## Ti3Ag3Au (#65)
MACE-MPA-0 (machine-learned potential) results
shear modulus (Hill average): 38.93 GPa
Young's modulus (Hill average): 105.5 GPa
energy relative to the Cmcm order with 56% unlike pairs: -8.448 meV/atom
Poisson's ratio (Hill average): 0.355
longitudinal speed of sound in a polycrystal: 4.345 km/s
transverse speed of sound in a polycrystal: 2.058 km/s

## ordered Zr0.8Ti0.2Zn (#123)
SevenNet-0 (machine-learned potential) results
elastic constant C11: 94.36 GPa
elastic constant C12: 102.4 GPa
elastic constant C13: 105.8 GPa
elastic constant C33: 114.9 GPa
elastic constant C44: 28.40 GPa